Relaxed structures from a DFT study of interstitial O near the interface of SiO2 on GaN(1-100)

They can include metastable forms and reference structures, such as a clean host or a free molecule. Learned potentials proposed many of the starting structures, and made any amorphous part.

A periodic cell (Ga80H4N80O71Si35), relaxed in r2SCAN:
270
Lattice="12.7344 0 0 0 10.3688 0 -0.7418 0.9081 25.2844" pbc="T T T"
N 10.898 4.686 0.421
Ga 10.903 2.716 0.594
N 4.577 4.813 0.62
Ga 10.934 7.927 0.641
Ga 1.388 8.044 0.597
N 1.453 10.036 0.597
Ga 1.4 2.793 0.69
N 7.719 4.602 0.693
N 1.394 4.745 0.664
Ga 7.736 7.996 0.687
N 10.842 9.883 0.665
Ga 4.592 2.864 0.804
Ga 4.545 8.027 0.761
N 4.616 9.99 0.816
Ga 7.727 2.689 0.948
N 7.693 9.96 0.904
Ga 12.514 0.236 1.501
Ga 9.341 5.355 1.542
Ga 12.482 5.422 1.469
N 12.508 2.185 1.577
Ga 6.168 5.413 1.641
Ga 2.97 5.475 1.579
N 9.343 7.303 1.618
N 12.549 7.376 1.584
Ga 9.336 0.204 1.728
Ga 2.982 0.272 1.685
N 9.401 2.148 1.728
N 2.978 2.224 1.683
N 2.92 7.417 1.655
N 6.151 7.355 1.669
Ga 6.14 0.25 1.83
N 6.108 2.191 1.837
N 12.499 4.791 3.347
Ga 12.504 2.829 3.415
N 2.965 4.813 3.424
N 9.343 4.777 3.416
Ga 12.525 8.013 3.418
N 12.52 9.976 3.377
Ga 9.366 2.825 3.521
Ga 2.96 2.857 3.499
N 6.147 4.8 3.486
Ga 2.937 8.027 3.486
Ga 6.148 7.998 3.508
Ga 9.344 7.973 3.457
N 9.341 9.93 3.53
N 2.957 9.984 3.495
Ga 6.142 2.851 3.606
N 6.139 9.947 3.607
Ga 1.347 5.438 4.332
Ga 10.939 5.428 4.341
Ga 10.954 0.232 4.379
Ga 1.345 0.259 4.367
N 1.35 2.215 4.381
N 7.768 2.193 4.449
N 10.956 2.189 4.414
Ga 4.54 5.448 4.389
Ga 7.761 5.428 4.382
N 1.351 7.389 4.404
N 4.532 7.393 4.414
N 7.754 7.372 4.41
N 10.95 7.378 4.384
Ga 7.759 0.234 4.45
Ga 4.53 0.254 4.451
N 4.528 2.208 4.459
Ga 10.931 2.849 6.237
Ga 1.352 2.855 6.218
N 1.354 4.811 6.187
N 4.548 4.812 6.229
N 7.752 4.802 6.226
N 10.926 4.804 6.196
Ga 1.359 8.037 6.24
Ga 7.746 8.027 6.247
Ga 10.943 8.028 6.226
N 1.354 9.993 6.21
N 10.938 9.982 6.223
Ga 7.757 2.849 6.27
Ga 4.54 2.859 6.273
Ga 4.533 8.035 6.254
N 4.531 9.985 6.27
N 7.745 9.978 6.274
Ga 6.153 5.449 7.139
Ga 9.345 5.444 7.146
Ga 2.943 5.455 7.129
Ga 12.507 5.452 7.139
Ga 2.933 0.264 7.158
Ga 6.136 0.26 7.156
Ga 9.349 0.26 7.153
Ga 12.515 0.262 7.154
N 2.937 2.219 7.153
N 6.151 2.217 7.163
N 9.348 2.216 7.187
N 12.509 2.217 7.162
N -0.212 7.404 7.197
N 2.94 7.407 7.193
N 6.135 7.399 7.156
N 9.352 7.396 7.151
Ga -0.237 2.872 8.987
Ga 2.944 2.868 8.976
Ga 6.152 2.87 8.99
Ga 9.332 2.869 9.025
N -0.236 4.829 8.985
N 2.948 4.825 8.963
N 6.158 4.821 8.979
N 9.339 4.819 8.992
Ga 6.124 8.046 8.992
Ga -0.199 8.054 9.047
Ga 2.938 8.057 9.046
Ga 9.351 8.05 8.98
N -0.225 10.002 8.989
N 2.934 10.003 8.988
N 6.125 9.996 8.979
N 9.334 10.006 8.987
N 1.351 2.218 9.88
N 4.553 2.219 9.87
Ga 7.749 5.442 9.924
Ga 1.363 5.495 9.886
Ga 4.553 5.471 9.87
Ga 10.913 5.455 9.942
N 7.743 7.395 9.852
N 10.934 7.409 9.947
Ga 1.359 10.622 9.935
Ga 4.53 10.629 9.901
Ga 7.716 10.66 9.869
Ga 10.925 10.655 9.903
N 7.728 2.246 9.953
N 10.922 2.247 9.959
N 4.532 7.421 9.965
N 1.379 7.441 10.068
Ga 7.735 8.079 11.635
Ga 1.356 2.915 11.662
Ga 4.546 2.879 11.673
N 4.565 4.836 11.676
N 1.354 4.88 11.692
N 4.503 9.997 11.719
N 7.691 10.023 11.67
N 10.92 10.017 11.717
Ga 7.7 2.875 11.814
Ga 10.927 2.903 11.802
N 7.766 4.818 11.782
N 10.889 4.854 11.806
Ga 4.549 8.061 11.826
Ga 10.926 8.073 11.763
N 1.354 9.992 11.762
Ga 1.385 8.072 11.998
N 2.942 2.264 12.532
Ga 2.969 5.454 12.622
N 6.218 7.368 12.606
N 9.286 7.489 12.633
Ga 9.295 10.632 12.589
N -0.191 2.215 12.679
N 6.087 2.176 12.734
N 9.321 2.199 12.661
Ga 6.137 5.405 12.675
Ga -0.218 5.467 12.703
Ga -0.233 10.622 12.688
Ga 6.104 10.583 12.663
Ga 2.94 10.655 12.722
Ga 9.31 5.516 12.774
N -0.274 7.415 12.908
N 3.058 7.414 13.058
H 9.325 2.459 13.651
O 3 4.495 14.127
Si 2.934 2.913 14.172
O 6.084 4.424 14.221
O -0.051 4.47 14.19
O 6.008 9.573 14.184
O 9.114 9.826 14.185
H 2.862 10.314 14.198
Si 0.068 2.888 14.292
Si 6.304 8.003 14.254
Si 9.162 8.228 14.251
O -0.329 9.731 14.275
Si 5.797 2.856 14.36
Si 12.091 8.181 14.513
O 9.29 5.263 14.579
O 1.538 2.406 14.817
O 4.305 2.383 14.838
Si 3.546 7.497 14.84
O 5.13 7.094 14.917
O 7.766 7.669 14.891
O 10.555 7.806 14.938
O 11.715 2.168 15.242
O 6.707 2.132 15.453
O 2.671 6.462 15.712
O 3.589 8.901 15.686
O 0.13 7.581 15.78
Si 9.499 4.804 16.098
O 11.132 4.54 16.242
O 8.731 3.406 16.308
Si 11.687 2.168 16.85
Si 7.514 2.486 16.793
O 10.736 0.969 17.333
O 8.09 1.073 17.293
Si 2.6 6.315 17.335
Si 3.788 9.018 17.308
O 11.188 3.66 17.423
O 9.12 5.716 17.391
Si -0.084 7.529 17.395
O 0.417 1.972 17.49
O 2.631 10.061 17.758
O 3.128 4.897 17.887
O 1.078 6.499 17.859
O 3.569 7.503 17.876
O 6.676 3.154 18.01
O 11.211 7.118 17.96
O 0.179 9.031 17.951
O 5.188 9.5 17.987
Si 9.388 0.916 18.216
Si 9.907 6.433 18.625
Si 1.405 9.688 18.754
O 9.27 9.875 18.927
Si 0.657 2.111 19.092
O 9.469 2.151 19.275
Si 3.127 4.061 19.275
O 8.799 7.423 19.254
Si 5.978 2.687 19.406
O 1.868 3.091 19.377
O 4.453 3.172 19.352
O 6.049 1.094 19.538
Si 5.604 9.92 19.522
O 0.972 10.983 19.613
O 12.065 2.691 19.797
O 1.987 8.572 19.754
O 10.438 5.574 19.919
Si 8.538 8.853 19.928
O 6.927 9.102 20.038
Si 10.625 2.301 20.413
O 4.283 9.778 20.483
O 3.03 5.038 20.559
O 6.682 3.285 20.746
Si 3.05 8.802 20.944
O 10.79 0.834 21.025
O 8.235 5.323 21.215
O 5.524 5.576 21.172
Si 9.829 5.041 21.33
O 3.804 7.448 21.294
O 9.368 8.993 21.337
O 10.161 3.457 21.435
Si 3.976 5.89 21.531
Si 6.803 4.673 21.564
O 12.054 8.961 21.791
Si 10.671 9.832 21.857
O 2.071 9.247 22.137
O 10.409 5.711 22.726
Si 0.585 9.318 22.781
O 3.526 5.643 23.091
O 0.291 10.9 23.109
O 6.767 4.615 23.187
O 10.535 10.356 23.378
O 2.618 0.901 23.847
O 8.213 11.029 23.823
O 8.295 6.583 23.934
O 5.424 11.055 23.882
Si 9.901 6.435 24.1
O 5.638 6.761 24.081
O 0.576 8.448 24.14
Si 6.925 5.824 24.241
Si 9.745 1.015 24.301
Si 1.082 1.3 24.259
Si 4.045 6.551 24.33
O 10.094 2.582 24.363
O 0.782 2.865 24.365
O 10.468 7.893 24.373
Si 6.858 1.146 24.546
Si 4.028 1.292 24.498
O 4.089 2.886 24.544
O 3.475 8.033 24.486
H 7.03 8.696 24.463
O 6.95 2.715 24.681
H 0.679 5.985 24.98

A periodic cell (Ga80H4N80O71Si35), relaxed in r2SCAN:
270
Lattice="12.7344 0 0 0 10.3688 0 -0.7418 0.9081 25.2844" pbc="T T T"
N 10.884 4.706 0.434
Ga 10.905 2.733 0.599
N 4.571 4.855 0.622
Ga 10.933 7.936 0.636
Ga 1.397 8.047 0.61
N 10.855 9.891 0.637
N 1.47 10.035 0.591
Ga 1.405 2.8 0.668
N 7.703 4.629 0.713
N 1.394 4.754 0.66
Ga 7.744 8.024 0.688
Ga 4.596 2.897 0.79
Ga 4.549 8.075 0.8
N 4.626 10.027 0.818
Ga 7.736 2.712 0.939
N 7.702 9.991 0.897
Ga 12.524 0.243 1.485
Ga 12.482 5.43 1.469
N 12.517 2.194 1.567
Ga 9.333 5.374 1.555
Ga 2.965 5.49 1.589
N 9.345 7.32 1.623
N 12.547 7.382 1.58
Ga 9.351 0.219 1.715
Ga 2.99 0.295 1.682
N 2.984 2.245 1.671
N 9.405 2.164 1.727
Ga 6.161 5.443 1.656
N 2.924 7.431 1.673
N 6.16 7.385 1.676
Ga 6.152 0.28 1.827
N 6.114 2.219 1.823
N 12.508 4.797 3.345
Ga 12.517 2.834 3.407
N 2.974 4.823 3.428
N 9.349 4.786 3.422
Ga 12.533 8.019 3.414
N 12.533 9.983 3.365
Ga 9.375 2.834 3.519
Ga 2.971 2.868 3.491
N 6.153 4.816 3.492
Ga 2.946 8.04 3.497
Ga 6.162 8.016 3.513
Ga 9.354 7.985 3.458
N 9.355 9.941 3.519
N 2.972 9.996 3.49
Ga 6.152 2.867 3.598
N 6.153 9.964 3.6
Ga 1.356 5.444 4.332
Ga 10.949 5.434 4.34
Ga 7.774 0.244 4.444
Ga 10.968 0.238 4.37
Ga 1.358 0.264 4.359
Ga 4.546 0.265 4.447
N 1.363 2.22 4.37
N 4.541 2.218 4.449
N 7.777 2.202 4.441
N 10.968 2.194 4.404
Ga 7.769 5.438 4.386
Ga 4.549 5.459 4.396
N 1.359 7.394 4.402
N 4.545 7.403 4.416
N 7.764 7.382 4.41
N 10.96 7.383 4.378
Ga 10.947 2.848 6.228
Ga 1.371 2.854 6.208
N 1.371 4.809 6.184
N 4.566 4.814 6.232
N 7.764 4.803 6.226
N 10.941 4.804 6.192
Ga 1.379 8.037 6.236
Ga 7.758 8.029 6.245
Ga 10.959 8.027 6.219
N 1.377 9.992 6.201
N 10.956 9.981 6.212
Ga 4.561 2.861 6.264
Ga 7.77 2.85 6.264
Ga 4.555 8.037 6.255
N 4.556 9.987 6.262
N 7.763 9.98 6.266
Ga -0.199 0.258 7.14
Ga 2.959 0.262 7.147
Ga 9.367 0.258 7.143
N -0.207 2.212 7.144
N 2.959 2.216 7.137
Ga 6.171 5.448 7.147
Ga 9.36 5.441 7.142
Ga 12.523 5.447 7.134
Ga 2.959 5.452 7.127
N 9.365 7.392 7.135
Ga 6.157 0.259 7.156
N 6.168 2.216 7.161
N 9.362 2.213 7.173
N -0.193 7.398 7.182
N 2.962 7.404 7.185
N 6.153 7.398 7.163
Ga -0.214 2.861 8.967
Ga 2.976 2.86 8.959
Ga 6.174 2.864 8.99
Ga 9.347 2.859 9.011
N -0.215 4.817 8.978
N 2.968 4.816 8.959
N 6.18 4.817 8.989
N 9.355 4.807 8.985
Ga -0.172 8.041 9.028
Ga 2.974 8.048 9.037
Ga 6.148 8.039 9.003
Ga 9.366 8.042 8.959
N -0.194 9.99 8.973
N 2.975 9.993 8.974
N 6.154 9.988 8.979
N 9.356 9.997 8.975
N 1.382 2.204 9.844
N 4.577 2.207 9.867
N 10.942 2.23 9.925
Ga 7.778 5.431 9.935
Ga 10.931 5.438 9.934
Ga 1.381 5.478 9.886
Ga 4.567 5.464 9.871
N 7.772 7.385 9.854
N 10.949 7.391 9.896
Ga 1.397 10.61 9.906
Ga 4.562 10.615 9.907
Ga 10.953 10.642 9.882
Ga 7.745 10.651 9.87
N 7.749 2.238 9.953
N 1.416 7.422 10.037
N 4.557 7.415 9.983
Ga 1.396 2.898 11.621
Ga 7.781 8.064 11.639
Ga 4.57 2.869 11.669
N 4.576 4.825 11.672
N 1.375 4.859 11.696
Ga 10.944 8.043 11.698
N 1.417 9.964 11.723
N 4.548 9.983 11.73
N 7.733 10.01 11.67
N 10.956 9.991 11.695
Ga 7.724 2.865 11.818
Ga 10.951 2.882 11.761
N 7.801 4.807 11.801
N 10.906 4.828 11.791
Ga 4.584 8.047 11.86
Ga 1.433 8.043 11.952
N 2.963 2.252 12.517
N -0.148 2.179 12.585
N 9.354 2.182 12.637
Ga 2.992 5.436 12.641
Ga 6.157 5.412 12.648
N 6.267 7.366 12.615
N 9.338 7.457 12.632
Ga -0.178 10.59 12.632
Ga 9.341 10.62 12.577
N 6.109 2.171 12.745
Ga -0.203 5.405 12.714
Ga 2.974 10.639 12.717
Ga 6.148 10.575 12.675
Ga 9.355 5.474 12.826
N -0.25 7.373 12.753
N 3.112 7.371 13.125
H 9.39 2.447 13.624
O 2.885 4.479 14.146
Si 0.038 2.79 14.223
Si 2.9 2.892 14.16
O -0.2 4.369 14.214
O 5.991 4.458 14.184
Si 9.267 8.224 14.236
O 6.115 9.568 14.201
O -0.135 9.655 14.204
O 9.196 9.82 14.18
H 2.899 10.298 14.193
Si 5.768 2.887 14.349
Si 6.403 7.995 14.265
Si 12.208 8.118 14.347
O 9.448 5.127 14.628
O 1.508 2.334 14.775
O 4.28 2.39 14.825
Si 3.652 7.441 14.924
O 7.877 7.648 14.886
O 10.698 7.828 14.868
O 11.651 1.94 15.02
O 5.249 7.095 14.958
O 0.488 7.269 15.33
O 6.685 2.261 15.487
O 3.678 8.889 15.693
O 2.944 6.394 15.942
Si 9.388 4.777 16.201
O -0.393 6.66 16.335
Si 11.337 2.293 16.563
O 10.345 3.529 16.561
O 7.923 4.234 16.619
Si 7.28 2.788 16.892
O 8.21 1.52 17.202
O -0.014 2.742 17.252
O 9.765 5.912 17.308
Si 3.899 9.154 17.291
O 10.742 1.017 17.355
Si 2.89 6.381 17.574
O 0.393 8.958 17.561
O 2.743 10.24 17.632
Si 0.081 7.378 17.748
O 3.717 7.705 18.014
O 5.277 9.681 17.983
O 6.305 3.02 18.148
Si 9.353 1.046 18.195
O 3.521 5.044 18.227
O 1.393 6.535 18.176
Si 1.382 9.905 18.438
O 11.558 7.202 18.721
Si 0.415 2.461 18.781
Si 10.118 6.458 18.789
O 9.036 9.964 18.768
O 0.7 0.885 18.951
O 1.682 3.362 19.07
O 8.921 7.438 19.243
O 9.445 2.176 19.354
Si 3.115 3.96 19.376
O 4.152 2.736 19.455
Si 5.744 2.532 19.575
Si 5.628 9.837 19.587
O 1.796 8.994 19.685
O 6.087 0.991 19.848
O 11.978 2.911 19.786
Si 8.547 8.876 19.852
O 10.326 5.396 20.001
O 6.927 8.951 20.027
Si 10.633 2.325 20.447
O 4.296 9.544 20.492
O 6.349 3.344 20.844
O 3.076 4.63 20.841
Si 2.904 8.749 20.816
O 10.973 0.832 20.922
O 3.297 7.2 20.867
O 5.445 5.772 21.212
O 9.405 9.104 21.226
O 8.13 5.213 21.289
Si 9.722 4.929 21.426
Si 3.846 5.859 21.519
O 10.091 3.354 21.567
Si 6.627 4.73 21.615
O 12.056 8.924 21.808
Si 10.726 9.871 21.799
O 2.069 9.106 22.146
O 10.345 5.663 22.765
Si 0.592 9.253 22.799
O 3.47 5.818 23.105
O 0.331 10.845 23.108
O 6.567 4.678 23.238
O 10.541 10.432 23.3
O 2.641 0.899 23.83
O 8.221 11.043 23.813
O 8.257 6.567 23.928
O 5.44 11.09 23.88
Si 9.862 6.438 24.117
O 5.622 6.873 24.146
Si 1.102 1.282 24.247
O 0.556 8.403 24.169
Si 9.753 1.04 24.277
Si 6.866 5.872 24.273
O 10.098 2.605 24.37
O 0.784 2.845 24.352
Si 4.029 6.652 24.362
O 10.417 7.909 24.353
Si 6.875 1.178 24.539
Si 4.039 1.316 24.491
O 4.085 2.912 24.533
O 3.456 8.128 24.516
H 7.082 8.736 24.465
O 6.995 2.748 24.664
H 0.682 6.012 24.982

A periodic cell (Ga80H4N80O71Si35, charge +1, net moment 1 μB), relaxed in r2SCAN:
270
Lattice="12.7344 0 0 0 10.3688 0 -0.7418 0.9081 25.2844" pbc="T T T"
N 10.893 4.692 0.436
Ga 10.912 2.718 0.595
N 4.577 4.842 0.629
Ga 10.944 7.924 0.643
Ga 1.399 8.034 0.622
N 10.863 9.875 0.636
N 1.475 10.023 0.608
Ga 1.409 2.79 0.679
N 7.713 4.603 0.711
N 1.399 4.742 0.67
Ga 7.746 8.015 0.722
Ga 4.599 2.884 0.797
Ga 4.55 8.067 0.814
N 4.629 10.016 0.83
Ga 7.742 2.692 0.944
N 7.705 9.975 0.904
Ga 12.529 0.23 1.49
Ga 12.487 5.415 1.475
N 12.519 2.179 1.574
Ga 9.341 5.35 1.553
Ga 2.971 5.475 1.595
N 9.349 7.301 1.626
N 12.55 7.366 1.593
Ga 9.363 0.203 1.716
Ga 2.992 0.282 1.693
N 9.413 2.145 1.73
N 2.989 2.232 1.681
Ga 6.172 5.42 1.655
N 2.928 7.416 1.684
N 6.168 7.367 1.683
Ga 6.153 0.267 1.834
N 6.12 2.202 1.831
Ga 12.518 2.817 3.412
N 2.978 4.806 3.437
N 9.353 4.767 3.425
N 12.511 4.778 3.353
Ga 12.535 8.002 3.422
N 12.533 9.965 3.373
Ga 9.38 2.816 3.522
Ga 2.973 2.852 3.499
N 6.159 4.797 3.496
Ga 2.946 8.022 3.505
Ga 6.166 7.999 3.522
Ga 9.357 7.967 3.467
N 9.358 9.922 3.522
N 2.974 9.979 3.502
Ga 6.158 2.85 3.605
N 6.157 9.945 3.609
Ga 1.357 5.424 4.337
Ga 10.953 5.412 4.346
Ga 1.357 0.246 4.365
Ga 7.778 0.227 4.446
Ga 10.971 0.22 4.375
N 1.364 2.201 4.378
N 7.781 2.183 4.447
N 10.97 2.174 4.411
Ga 4.554 5.438 4.398
Ga 7.774 5.416 4.391
N 1.359 7.375 4.409
N 4.552 7.384 4.417
N 7.768 7.361 4.414
N 10.96 7.362 4.384
Ga 4.547 0.248 4.451
N 4.545 2.199 4.454
Ga 1.368 2.834 6.214
Ga 10.947 2.827 6.235
N 1.37 4.788 6.192
N 4.572 4.793 6.237
N 7.767 4.782 6.233
N 10.942 4.781 6.201
Ga 1.375 8.014 6.239
Ga 10.956 8.004 6.226
N 1.374 9.97 6.211
N 10.955 9.958 6.22
Ga 4.564 2.842 6.269
Ga 7.774 2.83 6.269
Ga 4.564 8.016 6.255
Ga 7.762 8.008 6.25
N 4.557 9.965 6.27
N 7.763 9.958 6.27
N 2.96 2.193 7.139
Ga 2.961 5.428 7.126
Ga 12.523 5.422 7.144
N 9.362 7.368 7.142
Ga -0.202 10.603 7.148
Ga 2.955 10.612 7.144
Ga 9.367 10.606 7.148
N -0.207 2.188 7.154
N 6.17 2.194 7.165
N 9.363 2.19 7.18
Ga 6.175 5.425 7.154
Ga 9.362 5.417 7.152
N -0.197 7.373 7.185
N 2.969 7.38 7.168
N 6.159 7.376 7.169
Ga 6.159 10.608 7.155
Ga -0.22 2.837 8.978
Ga 2.974 2.839 8.959
Ga 6.179 2.843 8.994
Ga 9.349 2.834 9.019
N -0.215 4.792 8.993
N 2.972 4.79 8.959
N 6.183 4.794 8.999
N 9.356 4.781 8.996
Ga -0.184 8.004 9.034
Ga 2.984 8.021 9.008
Ga 6.157 8.012 9.011
Ga 9.36 8.014 8.967
N -0.203 9.956 8.986
N 2.97 9.968 8.978
N 6.152 9.963 8.981
N 9.348 9.97 8.977
N 1.383 2.169 9.844
N 4.575 2.186 9.866
N 10.94 2.196 9.933
Ga 1.387 5.442 9.896
Ga 4.566 5.438 9.875
Ga 7.782 5.406 9.949
N 7.773 7.359 9.882
N 10.931 7.364 9.91
Ga 1.385 10.588 9.9
Ga 4.561 10.601 9.89
Ga 7.743 10.624 9.873
Ga 10.94 10.611 9.889
N 7.75 2.211 9.958
Ga 10.929 5.41 9.955
N 1.435 7.392 9.989
N 4.558 7.39 9.97
Ga 1.394 2.828 11.632
Ga 4.576 2.855 11.665
N 1.406 4.777 11.696
N 4.569 4.808 11.683
Ga 7.778 8.026 11.676
Ga 10.903 8.024 11.723
N 1.412 9.944 11.742
N 4.541 9.957 11.718
N 7.715 9.971 11.669
N 10.917 9.961 11.701
Ga 7.728 2.845 11.82
Ga 10.945 2.817 11.781
N 7.805 4.788 11.818
N 10.893 4.762 11.803
Ga 4.579 8.016 11.838
Ga 1.497 8.021 11.885
N -0.183 7.257 12.416
N 2.979 2.221 12.528
N -0.151 2.083 12.599
N 6.235 7.335 12.626
Ga 9.311 10.588 12.59
N 6.106 2.15 12.729
N 9.34 2.145 12.652
Ga -0.191 5.261 12.692
Ga 2.987 5.405 12.669
Ga 6.155 5.382 12.658
N 9.338 7.43 12.719
Ga -0.222 10.485 12.661
Ga 2.979 10.634 12.664
Ga 6.146 10.556 12.669
Ga 9.367 5.438 12.861
N 3.074 7.38 13.082
H 9.368 2.411 13.639
O -0.15 6.975 13.878
Si 0.059 2.678 14.239
Si 2.919 2.861 14.181
O -0.172 4.25 14.215
O 5.991 4.429 14.194
O 2.898 4.451 14.184
O -0.315 9.545 14.23
O 6.03 9.546 14.185
O 9.082 9.808 14.188
H 2.927 10.242 14.167
Si 5.784 2.853 14.34
Si 6.302 7.971 14.274
Si 9.149 8.217 14.32
O 9.517 5.083 14.645
O 1.545 2.242 14.772
O 4.303 2.346 14.828
Si 3.542 7.534 14.895
O 7.753 7.616 14.916
Si 12.017 8.166 14.91
O 5.114 7.101 14.957
O 11.696 1.849 15.081
O 10.451 7.873 15.186
O 6.736 2.206 15.432
O 3.638 9.007 15.647
O 2.673 6.584 15.877
Si 9.459 4.73 16.219
O 0.01 7.689 16.22
Si 11.422 2.26 16.622
O 10.493 3.55 16.603
O 8.005 4.144 16.591
Si 7.305 2.73 16.852
O 8.216 1.461 17.194
O 0.109 2.619 17.292
O 9.761 5.887 17.314
Si 3.831 9.281 17.273
O 10.769 1.026 17.416
Si 2.706 6.556 17.528
O 2.665 10.366 17.575
Si 0.02 7.806 17.821
O 3.636 7.815 17.932
O 6.274 3.015 18.045
O 0.209 9.398 18.041
O 5.188 9.774 18.036
O 3.382 5.224 18.136
Si 9.357 1.018 18.205
O 1.246 6.804 18.19
O 11.421 7.393 18.589
O 9.091 9.91 18.722
Si 1.467 10.183 18.653
Si 10.084 6.51 18.769
Si 0.455 2.634 18.872
O 1.538 3.757 19.142
O 4.058 2.861 19.245
O 8.827 7.411 19.243
O 1.045 1.204 19.308
Si 3.073 4.137 19.308
O 9.375 2.127 19.388
Si 5.648 2.634 19.476
Si 5.619 9.934 19.627
O 11.874 2.984 19.712
Si 8.55 8.881 19.832
O 1.991 9.172 19.756
O 5.991 1.115 19.852
O 10.392 5.498 20.009
O 6.946 9.077 20.015
Si 10.595 2.337 20.436
O 6.236 3.508 20.714
O 4.404 9.599 20.663
O 3.243 4.7 20.803
O 11.012 0.864 20.923
O 3.323 7.262 20.878
Si 2.998 8.823 20.929
O 8.16 5.241 21.248
O 9.441 9.109 21.189
O 5.532 5.954 21.261
Si 9.752 4.974 21.402
O 10.079 3.39 21.544
Si 3.926 5.946 21.523
Si 6.643 4.811 21.569
O 12.084 8.935 21.797
Si 10.752 9.883 21.773
O 2.098 9.101 22.232
O 10.36 5.677 22.766
Si 0.596 9.245 22.824
O 3.508 5.837 23.098
O 0.324 10.833 23.138
O 6.597 4.675 23.198
O 10.536 10.421 23.28
O 2.641 0.897 23.845
O 8.22 11.019 23.825
O 8.266 6.568 23.941
O 5.44 11.069 23.893
Si 9.873 6.434 24.119
O 5.645 6.867 24.177
O 0.535 8.384 24.188
Si 9.759 1.021 24.271
Si 1.103 1.276 24.263
Si 6.881 5.848 24.264
O 10.097 2.587 24.37
O 0.785 2.838 24.365
Si 4.047 6.647 24.374
O 10.424 7.905 24.364
Si 6.875 1.165 24.541
Si 4.042 1.305 24.5
O 4.099 2.9 24.544
O 3.475 8.123 24.53
H 7.1 8.721 24.485
O 6.993 2.736 24.664
H 0.686 5.998 24.991
